Computed values

[r2SCAN] AlCr4Se8 (space group F-43m, #216), (311) slab, top layer Cr, then 2 Se (out of 3 Se) and Cr: WF = 4.9 eV
[r2SCAN] chalcopyrite-type CuPN2, (101) slab, top layer a half-occupied layer of Cu, then N: WF = 5.6 eV
[r2SCAN] chromium heminitride (space group P-31m, #162), (0001) slab, top layer a half-occupied layer of N, then Cr: WF = 5.0 eV [measured: Cr2N (P-31m): work function 3.45 eV (film, 298 K, ion-plasma coating on steel, glow-discharge cleaned, contact potential difference)]
[r2SCAN] Hf2PtAl3 (space group R-3m), (01-12) surface, ending in half a plane of Al over Hf: WF = 4.0 eV
[r2SCAN] Ba4Ag3Ga (space group Pmm2, #25), (100) slab, top layer a half-occupied layer of Ba2Ag2, then Ba2AgGa: WF = 2.4 eV
[r2SCAN] Ti6In2O (space group C2/m, #12), (001) slab, top layer O, then TiIn: WF = 4.4 eV
[r2SCAN] Ti4CN3 (space group Pm-3m), (210) surface, ending in Ti2N2 over Ti2CN: WF = 2.9 eV
[r2SCAN] Ru2HfSi (space group Fm-3m, #225), (111) slab, top layer a half-occupied layer of Hf, then Ru: WF = 3.2 eV
[r2SCAN] SrGaSn (space group P63/mmc, #194), (10-10) slab, top layer 0.5 Sr (out of 2 Sr), then Ga (out of GaSn), Sn (out of GaSn), 1.5 Sr (out of 2 Sr) and GaSn: WF = 3.0 eV
[r2SCAN] hexagonal Pd2Ge (space group P-62m), (10-10) surface, ending in Pd over Ge, Pd and Pd2Ge: WF = 4.6 eV
[r2SCAN] TiIr (space group P4/mmm), (100) surface, ending in half a plane of Ir over Ti: WF = 4.3 eV
[r2SCAN] Ta3MnRu4 (space group Pmmm, #47), (011) slab, top layer a half-occupied layer of MnRu, then TaRu: WF = 4.0 eV
[r2SCAN] YAu3Si2 (space group C2/m, #12), (100) slab, top layer Au, then Si: WF = 5.1 eV
[r2SCAN] UNiAl (space group P-62m, #189), (11-21) slab, top layer Al, then Ni: WF = 3.8 eV
[r2SCAN] La3Ir2 (space group R-3, #148), (0001) slab, top layer a half-occupied layer of La, then 3 La: WF = 2.6 eV
[r2SCAN] Nb3Ru5B2 (space group P4/mbm, #127), (100) slab, top layer Nb, then Ru: WF = 4.5 eV
[r2SCAN] TbCu4Au (space group F-43m), (110) surface, ending in TbCu2Au over 2 Cu: WF = 3.4 eV
[r2SCAN] V3Cr3Ga2 (space group R32, #155), (01-12) slab, top layer a half-occupied layer of VCr, then VCr and 2 Ga: WF = 4.0 eV
[r2SCAN] Heusler LuNi2Sn, (100) slab, top layer a half-occupied layer of Ni, then LuSn: WF = 4.1 eV
[r2SCAN] VMn2NiP2 (space group Pmc21, #26), (001) slab, top layer Mn, then Ni: WF = 3.8 eV
[r2SCAN] Mn5Ge (space group Cmmm, #65), (010) slab, top layer 2 Mn, then 2 Mn and Mn: WF = 4.0 eV
[r2SCAN] WCo3 (space group Pmmn, #59), (100) slab, top layer WCo3, then WCo3: WF = 4.8 eV
[r2SCAN] Ba2CaReO6 (space group P-1, #2), (211) slab, top layer O, then O and Ba2CaReO2: WF = 2.9 eV
[r2SCAN] Cu2HgIn2S5 (space group Cm, #8), (100) slab, top layer HgS, then In: WF = 3.9 eV